formula, symmetry, system, method, remark, result
TiZrPTe₂, -, "neutral vacant tellurium site (Va_Te) (next to 3 Ti) in a sheet, 35 atoms per supercell", GGA-PBE, -, electronic density of states near the Fermi level (within about 0.4 eV) 0.477 states/eV per atom
hcp Ag, P6₃/mmc, "(0001) facet, d_slab = 9.5 Å", DFT-LDA, -, electronic density of states near the Fermi level (within about 0.2 eV) 0.303 states/eV per atom
HfPtS₄, P2/m, "two-dimensional (2D) nanosheet, thickness of 2 layers", HSE06@PBE, "doubtful: the cells may differ in a second way, such as a distortion that only some of them made, so their differences needn't come from the stated change", theoretical E_gap 1.7 eV
WSSe, -, two-dimensional (2D) nanosheet, GGA-PBE, doubtful, VBM depth below vacuum 5.8 eV